Calculated properties

r2SCAN predicts that the 48 Ga atoms in amorphous In-Ga-Zn-O (In:Ga:Zn = 1:4:1) (no defects, quench #6) (remark: not checked against measurements; a learned potential made the glass) has a standard deviation over atoms of the initial-state Ga 1s shift of 0.22 eV, a lowest initial-state Ga 1s binding-energy shift (relative to their mean) of -0.53 eV and a highest initial-state Ga 1s binding-energy shift (relative to their mean) of 0.46 eV.